Computed values

Compound; System; Functional; Remark; Co 2p3/2 chemical shift referenced to the substrate's own Co 2p3/2 line [eV]
bare (0001)-oriented cobalt surface; "surface Co atom (bonded to 9 Co, and to O of the adsorbate; 0.1 Å above the adsorbate-free surface's top heavy atom; one of 2 alike) beside the adsorbed product of the step OMe* → O* + CH3* (earlier: OMe is adsorbed alone), surface coverage 1.19 nm⁻²"; RPBE ΔSCF on r²SCAN+rVV10 geometries; "the product may have lower forms; about the mean of a spin-split line"; 0.05